At the DFT (r2SCAN) level, Ti2Ta3B6 (space group Cmmm) shows a density of 10.27 g/cc, an energy relative to competing phases of 26 meV/atom, a cohesive energy E_c of 7.34 eV atom⁻¹ and a DOS at E_F of 0.18 per eV per atom. At the DFT (r2SCAN) level, orthorhombic TaRhP (space group Pnma) shows a density of 12.39 g/cc, an energy relative to competing phases of 32 meV/atom, a cohesive energy E_c of 6.45 eV atom⁻¹ and a DOS at E_F of 0.56 per eV per atom. At the DFT (r2SCAN) level, cubic GeO2 (space group I-43m) shows a density of 2.89 g/cc, an energy relative to competing phases of 96 meV/atom and a cohesive energy E_c of 4.91 eV atom⁻¹. In experiments on GeO2 (phase not stated), the density is 4.228 g/cm³ (298 K). In experiments on GeO2 (rutile, P42/mnm), the cohesive energy is 340.9 kcal/mol. At the DFT (r2SCAN) level, rhombohedral Mg2CoZn3 (space group R-3m) shows a density of 5.55 g/cc, an energy relative to competing phases of -2 meV/atom, a cohesive energy E_c of 2.22 eV atom⁻¹ and a DOS at E_F of 0.36 per eV per atom. At the r2SCAN+rVV10 level, trigonal Ca2Sb2Te5 (space group P-3m1) shows a density of 5.43 g/cc, an energy relative to competing phases of 34 meV/atom and a cohesive energy E_c of 3.40 eV atom⁻¹. According to r2SCAN+rVV10, orthorhombic Sr2SnSe2S2 (space group Ama2) has a density of 4.35 g/cc, an energy relative to competing phases of 2 meV/atom and a cohesive energy E_c of 4.29 eV atom⁻¹. At the DFT (r2SCAN) level, orthorhombic HgSnS3 (space group C222_1) shows a density of 5.05 g/cc, an energy relative to competing phases of 59 meV/atom and a cohesive energy E_c of 2.85 eV atom⁻¹. At the DFT (r2SCAN) level, C15 LuFe2 shows a density of 10.14 g/cc, an energy relative to competing phases of 5 meV/atom, a cohesive energy E_c of 4.61 eV atom⁻¹ and a DOS at E_F of 1.01 per eV per atom.